We ran HISS on the Si_3≡Si• defect near the interface of SiO2 on Si-strained Si0.75Ge0.25(001) (0.8 Å into the Si0.75Ge0.25 from interface 2, total charge +1, reaction: Si-F → bare Si + F in a nearby bond) (remark: one path at one site in one model; not checked against measurements) and found that its ETS relative to neutral passivated site + hole at Si0.75Ge0.25 VBM is 2.95 eV.